First-principles data

Task: estimate the HSE06 (partly with r²SCAN force constants) + T-matrix and Boltzmann transport result for Co in an interstitial position in 4H-SiC (P6_3mc) (4H, Q = +1, 2 unpaired e⁻, carrier–phonon scattering omitted, trace/3 of the tensor) (remark: the same calculation in r2SCAN missed its lab check on dopants that give free carriers; the defect's scattering is probably a little low; leaves out scattering by the defect's spin or reorientation; rough, as it's largely extrapolated to long waves).
Answer: κ_L at 300 K with 1 × 10²¹ defects/cm³ 81.6 W/mK